Calculated properties

According to r2SCAN+rVV10, a Mo atom (in Cl2Mo; bonded to 2 Cl, and to 4 Co of the surface) of the adsorbed product of the step MoCl3* → MoCl2* + Cl* (earlier: MoCl5 dissociates at its bond to Cl, then the fragment gives Cl to the face) on clean Co(0001) (coverage 1.19 per nm²) (remark: the product may have lower forms) has a Mo–Cl bond length of 2.30 Å, a distance from Mo to the nearest surface Co atom of 2.21 Å, a maximum bond length r_max(Mo–Co_surf) of 2.78 Å and a perpendicular height above the outermost heavy atom of the adsorbate-free substrate of 1.8 Å.